B2GP-PLYP-D3(BJ)//ωB97X-D3(BJ) gives gaseous (SiCl3)2O (name: hexachlorodisiloxane) (remark: not checked against measurements) an anion vertical detachment energy of 3.02 eV.

PBEsol on r²SCAN+rVV10 geometries gives the 180° wall between polar domains on the (10-10) plane of wurtzite Al0.500Mg0.250Ti0.250N (IDB* (zigzag) domain wall, one random supercell of 216 sites, no configurational averaging) (remark: not checked against measurements) a domain wall energy of 154 mJ/m² and a mean barrier for sideways motion of the flat domain wall by one step of 252 mJ/m².

PBE0-D3(BJ)//ωB97X-D3(BJ) predicts that the gas-phase dissociative electron attachment e⁻ + TaO(OMe)3 → Ta(OMe)3 + O⁻ (remark: not checked against measurements) has a 0 K thermochemical threshold energy of 6.46 eV.

HSE06 on r²SCAN geometries gives an O atom (bonded to 2 In and 2 Zn; to 2 In and 1 Zn without the defect; 3.48 Å from the defect) at an O vacancy (charge 0; the missing O was bonded to 2 In and 2 Zn; nearest metals Zn at 1.5 Å, In at 1.9 Å, In at 2.4 Å, Zn at 2.6 Å and Zn at 3.0 Å) in amorphous oxide of In and Zn in the atomic ratio 1:3 (remark: such values missed their lab check; a learned potential made the glass; it may ionize in a larger cell; includes a lasting rearrangement of the glass; the sign means little, as η is near 1) a ¹⁷O C_Q of 3.26 MHz.